Simulation summary

CaYNi in Cmcm, orthorhombic; r²SCAN; R(450 nm) 53 %; R(550 nm) 59 %; R(633 nm) 56 %; R(650 nm) 55 %
Ti<sub>3</sub>BBi in Cmcm, orthorhombic; r²SCAN; real part of the dielectric constant at a wavelength of 633 nm 5.8; imaginary part of the dielectric function at 633 nm 19
Ra<sub>2</sub>Ca<sub>2</sub>Sb<sub>2</sub>O in I4/mmm, tetragonal; r²SCAN+rVV10; electron effective mass in the ab plane 0.17 m_0; effective electron mass in the c direction 1.1 m_0
La<sub>2</sub>Ni<sub>2</sub>Ga<sub>3</sub> in C2/m, monoclinic; r²SCAN; cell volume per atom 19.3 A^3/atom